First-principles data

A (11-20) film of Ti6GaN (about 12 Å thick (on the ordered crystal's own axes), with Hf for the outermost Ti) was studied in mBEEF, where its density of states within about 0.2 eV of the Fermi level equals 1.057 states/eV per atom.

Within r²SCAN, Cu2Zn3 intermetallic (Fdd2) is found to have a density of states within about 0.2 eV of the Fermi level of 0.216 states/eV per atom.

The (001) surface of CaRu4Sn6 (I-42m) (4.9 Å film) was studied in GGA-PBEsol (remark: doubtful), where its density of states within about 0.2 eV of the Fermi level equals 1.312 states/eV per atom.

the lanthanum cobalt germanide LaCoGe3 (I4mm) was studied in optPBE-vdW, where its density of states within about 0.2 eV of the Fermi level equals 0.385 states/eV per atom.

Within rMS-RPBEl, a (110)-oriented film of ScAuZnAl intermetallic (around 9 Å in thickness) is found to have a density of states within about 0.2 eV of the Fermi level of 0.437 states/eV per atom.

Within GGA-PBEsol, RuPtNi2Al4 intermetallic (P4mm) is found to have a density of states within about 0.2 eV of the Fermi level of 0.429 states/eV per atom, a shear modulus (Hill average) of 75.31 GPa, a Young's modulus (Hill average) of 199.6 GPa, an elastic constant C11 of 240.6 GPa, an elastic constant C12 of 154.9 GPa and an elastic constant C13 of 167.9 GPa.

An ultrathin sheet of SnTiSSe3 (Cm) (2 layers thick) was studied in SG4, where its density of states within about 0.2 eV of the Fermi level equals 0.262 states/eV per atom.

The (001) surface plane of PtGeSb (P2_1/c) (film thickness 8.8 Å) was studied in r²SCAN, where its density of states within about 0.2 eV of the Fermi level equals 0.445 states/eV per atom.

Sc5Bi (Cmmm) was studied in GGA-PBEsol, where its density of states within about 0.2 eV of the Fermi level equals 1.557 states/eV per atom, its shear modulus (Hill average) equals 29.56 GPa, its Young's modulus (Hill average) equals 76.44 GPa, its Poisson's ratio (Hill average) equals 0.293, its longitudinal speed of sound in a polycrystal equals 4.422 km/s and its transverse speed of sound in a polycrystal equals 2.392 km/s.

Within LDA, the (100) surface plane of Ag5Se2S (Imm2) (film thickness 10.9 Å) is found to have a density of states within about 0.2 eV of the Fermi level of 0.499 states/eV per atom.

A (0001)-oriented film of TaNb2Co9 intermetallic (around 12 Å in thickness, indices relative to the ordered structure's axes, outermost Co exchanged for Ir) was studied in HSE, where its density of states within about 0.2 eV of the Fermi level equals 0.410 states/eV per atom.

The (11-20) surface plane of InV4C2Sb (P-6m2) (film thickness 7.7 Å) was studied in GGA-PBEsol, where its density of states within about 0.2 eV of the Fermi level equals 0.868 states/eV per atom.

The (110) surface of MoFe2Pt3 (P4/mmm) (3.8 Å film) was studied in GGA-PBEsol (remark: doubtful), where its density of states within about 0.2 eV of the Fermi level equals 1.015 states/eV per atom.

Within PBEsol+SOC, FeCoAl2 intermetallic (Fm-3m) is found to have a density of states within about 0.2 eV of the Fermi level of 0.914 states/eV per atom.

Within PBEsol+D3(BJ), the (100) surface of BaAg2Ge2 (I4/mmm) (9.1 Å film) is found to have a density of states within about 0.2 eV of the Fermi level of 0.421 states/eV per atom.

Within r²SCAN, the (100) surface of Ca2Au2Zn (P4/mbm) (11.0 Å film) (remark: doubtful) is found to have a density of states within about 0.2 eV of the Fermi level of 0.453 states/eV per atom.

Within HSEsol, the (0001) surface plane of Fe2Ga3 intermetallic (P-3m1) (film thickness 4.9 Å) is found to have a density of states within about 0.2 eV of the Fermi level of 0.343 states/eV per atom, a spin polarisation near the Fermi level of -21.52 % and a largest spin moment on one atom of 2.663 μB.

Within GGA-PBEsol, the (10-10) surface plane of Mg5Y intermetallic (R32) (film thickness 4.8 Å) is found to have a density of states within about 0.2 eV of the Fermi level of 0.884 states/eV per atom.

Within r²SCAN, the (10-11) surface plane of TiCo6Sn6 intermetallic (P6/mmm) (film thickness 12.0 Å) is found to have a density of states within about 0.2 eV of the Fermi level of 0.535 states/eV per atom, a spin polarisation near the Fermi level of -17.07 % and a largest spin moment on one atom of 1.859 μB.

Within BLYP, the (110) surface plane of niobium tungsten chromium carbide Nb2WCrC2 (P4mm) (film thickness 6.7 Å) is found to have a density of states within about 0.2 eV of the Fermi level of 0.627 states/eV per atom.

Within rev-vdW-DF2, the barium yttrium zinc germanide BaYZn2Ge2 (P-3m1) is found to have a density of states within about 0.2 eV of the Fermi level of 0.596 states/eV per atom.

Within LDA, an ultrathin sheet of Zr2SeTe3 (P-3m1) (2 layers thick) is found to have a density of states within about 0.2 eV of the Fermi level of 0.210 states/eV per atom.

Within r²SCAN+rVV10, the (10-11) surface plane of nickel selenide Ni2Se3 (R-3c) (film thickness 5.0 Å) is found to have a density of states within about 0.2 eV of the Fermi level of 0.671 states/eV per atom.

The (110) surface plane of Ti3WRu2 intermetallic (P4/mmm) (film thickness 4.3 Å) was studied in MS0, where its density of states within about 0.2 eV of the Fermi level equals 0.965 states/eV per atom.

The (110) surface plane of Zr2InAl intermetallic (P4/mmm) (film thickness 4.3 Å) was studied in HSE, where its density of states within about 0.2 eV of the Fermi level equals 1.283 states/eV per atom.

Within r²SCAN, the (101) surface of IrCoGe4 (P4/mmm) (6.6 Å film) is found to have a density of states within about 0.2 eV of the Fermi level of 0.519 states/eV per atom.

Within mBEEF, the (010) surface plane of SrPd2Al intermetallic (Pmmn) (film thickness 13.8 Å) (remark: doubtful) is found to have a density of states within about 0.2 eV of the Fermi level of 0.370 states/eV per atom.

Within GGA-PBEsol, the (110) surface plane of CoPt intermetallic (P4/nmm) (film thickness 7.6 Å) is found to have a density of states within about 0.2 eV of the Fermi level of 1.138 states/eV per atom, a spin polarisation near the Fermi level of -45.43 % and a largest spin moment on one atom of 1.950 μB.

The (11-20) surface plane of AuCu3Sn2Bi2 intermetallic (P3m1) (film thickness 10.7 Å) was studied in r²SCAN, where its density of states within about 0.2 eV of the Fermi level equals 0.377 states/eV per atom.

Within HSE, the (001) surface plane of InAl8 intermetallic (I4/mmm) (film thickness 8.0 Å) (remark: doubtful) is found to have a density of states within about 0.2 eV of the Fermi level of 0.426 states/eV per atom.

Within HSE, the (0001) surface plane of Zr3NO (R-3) (film thickness 5.2 Å) is found to have a density of states within about 0.2 eV of the Fermi level of 0.577 states/eV per atom.

An ultrathin sheet of W2TaS4Se2 (Cm) (1 ML) was studied in rVV10, where its density of states within about 0.2 eV of the Fermi level equals 0.378 states/eV per atom.